hydroxyl-covered monoclinic ZrO2(-111) with a bridging OH density of 4.5 × 10¹⁴ cm⁻², Zr atom (in C4H13N2OZr; bonded to 2 N and O, and to 2 O of the surface) of the adsorbed product of the step O-Zr(NMe2)3* + H2O → O-Zr(NMe2)2(OH)* + HNMe2 (earlier: Zr(NMe2)4 binds at O-H and loses NMe2 as HNMe2), surface concentration Γ = 0.75 nm⁻²
functional: HSE06 ΔSCF on r2SCAN+rVV10 geometries
remark: its lab check passed, but had no case like this; its calibration, in a metal, may not carry over; the product may have lower forms; less sure for a transition metal in a compound
Zr 3d5/2 BE (vs. E_vac of the adsorbate-free surface, one-point calibration to experiment): 185.57 eV